{"formula": "tetragonal Y2Ni4ZnSi3", "sg": "P-4m2, #115", "xc": "r²SCAN", "per-atom electron population of the occupied Y(4d) states": 2.3, "occupied Y 4d band center relative to the Fermi level [eV]": -2.74, "per-atom electron population of the occupied Ni(3d) states": 8.9, "occupied Ni 3d band center relative to the Fermi level [eV]": -2.20, "per-atom electron population of the occupied Zn(3d) states": 9.9, "occupied Zn 3d band center relative to the Fermi level [eV]": -7.42}
{"formula": "hexagonal CePt2Sn", "sg": "P6_3/mmc, #194", "xc": "r²SCAN", "per-atom electron population of the occupied Sn(5s) states": 1.4, "occupied Sn 5s band center relative to the Fermi level [eV]": -8.07, "per-atom electron population of the occupied Sn(5p) states": 2.7, "occupied Sn 5p band center relative to the Fermi level [eV]": -3.48}
{"formula": "hexagonal LaHICl", "sg": "P6_3mc, #186", "xc": "r²SCAN+rVV10", "per-atom electron population of the occupied La(5d) states": 1.8, "per-atom electron population of the occupied La(4f) states": 0.2, "barycentre of the filled part of the La 4f band referenced to the valence band edge E_v [eV]": -1.16, "per-atom electron population of the occupied H(1s) states": 1.1, "barycentre of the filled part of the H 1s band referenced to the valence band edge E_v [eV]": -1.47, "per-atom electron population of the occupied I(5p) states": 5.2}
{"formula": "triclinic C20H40Cl2CoN8O6", "sg": "P-1, #2", "xc": "r²SCAN+rVV10", "per-atom electron population of the occupied N(2p) states": 3.3, "barycentre of the filled part of the N 2p band referenced to the valence band edge E_v [eV]": -5.89, "per-atom electron population of the occupied H(1s) states": 0.6, "barycentre of the filled part of the H 1s band referenced to the valence band edge E_v [eV]": -7.23, "per-atom electron population of the occupied Co(3d) states": 7.2, "barycentre of the filled part of the Co 3d band referenced to the valence band edge E_v [eV]": -1.79}
{"formula": "hexagonal Nb4SnC2Te", "sg": "P-6m2, #187", "xc": "r²SCAN", "per-atom electron population of the occupied C(2p) states": 3.2, "occupied C 2p band center relative to the Fermi level [eV]": -4.66, "per-atom electron population of the occupied Te(5s) states": 1.7, "occupied Te 5s band center relative to the Fermi level [eV]": -12.92, "per-atom electron population of the occupied Te(5p) states": 4.2, "occupied Te 5p band center relative to the Fermi level [eV]": -4.69}
{"formula": "orthorhombic YHf2Cu4Si4", "sg": "Immm, #71", "xc": "r²SCAN", "per-atom electron population of the occupied Y(4d) states": 2.5, "occupied Y 4d band center relative to the Fermi level [eV]": -3.01, "per-atom electron population of the occupied Hf(5d) states": 3.2, "occupied Hf 5d band center relative to the Fermi level [eV]": -3.29, "per-atom electron population of the occupied Cu(3d) states": 9.7, "occupied Cu 3d band center relative to the Fermi level [eV]": -4.25}
{"formula": "hexagonal Sc3Mg", "sg": "P6_3/mmc, #194", "xc": "r²SCAN", "per-atom electron population of the occupied Sc(3d) states": 1.9, "occupied Sc 3d band center relative to the Fermi level [eV]": -0.88}
{"formula": "Ca2AgGe2Si", "sg": "Fmmm", "xc": "r²SCAN", "per-atom electron population of the occupied Ag(4d) states": 9.8, "occupied Ag 4d band center relative to the Fermi level [eV]": -5.80, "per-atom electron population of the occupied Ge(4s) states": 1.4, "occupied Ge 4s band center relative to the Fermi level [eV]": -9.19, "per-atom electron population of the occupied Ge(4p) states": 3.5, "occupied Ge 4p band center relative to the Fermi level [eV]": -3.11}
{"formula": "monoclinic Ba4Rh2In3", "sg": "C2/m, #12", "xc": "r²SCAN", "per-atom electron population of the occupied Ba(5p) states": 5.9, "occupied Ba 5p band center relative to the Fermi level [eV]": -14.15, "per-atom electron population of the occupied Rh(4d) states": 8.7, "occupied Rh 4d band center relative to the Fermi level [eV]": -1.95, "per-atom electron population of the occupied In(5s) states": 1.5, "occupied In 5s band center relative to the Fermi level [eV]": -5.40}
{"formula": "orthorhombic YNi2Sn", "sg": "Pmma, #51", "xc": "r²SCAN", "per-atom electron population of the occupied Y(4d) states": 2.2, "occupied Y 4d band center relative to the Fermi level [eV]": -2.59, "per-atom electron population of the occupied Ni(3d) states": 8.9, "occupied Ni 3d band center relative to the Fermi level [eV]": -1.91, "per-atom electron population of the occupied Sn(5s) states": 1.4, "occupied Sn 5s band center relative to the Fermi level [eV]": -7.98}
{"formula": "triclinic (C12H14N2)Cl2", "sg": "P-1, #2", "xc": "r²SCAN+rVV10", "per-atom electron population of the occupied Cl(3p) states": 5.7, "barycentre of the filled part of the Cl 3p band referenced to the valence band edge E_v [eV]": -0.32}
{"formula": "InAlSe2", "sg": "P-1", "xc": "r²SCAN+rVV10", "per-atom electron population of the occupied In(5s) states": 1.7, "barycentre of the filled part of the In 5s band referenced to the valence band edge E_v [eV]": -3.37, "per-atom electron population of the occupied In(5p) states": 1.1, "per-atom electron population of the occupied Al(3p) states": 1.7, "per-atom electron population of the occupied Se(4p) states": 4.6, "barycentre of the filled part of the Se 4p band referenced to the valence band edge E_v [eV]": -3.04}